Calculations on Ga3CuBa2 (Pmm2) with r2SCAN yield a Ba 5p electron count per atom (filled states) of 6.0, a centroid of the occupied Ba 5p PDOS (EF = 0) of -13.72 eV, a Cu 3d electron count per atom (filled states) of 9.8, a centroid of the occupied Cu 3d PDOS (EF = 0) of -2.83 eV, a Ga 4s electron count per atom (filled states) of 1.3 and a centroid of the occupied Ga 4s PDOS (EF = 0) of -6.05 eV.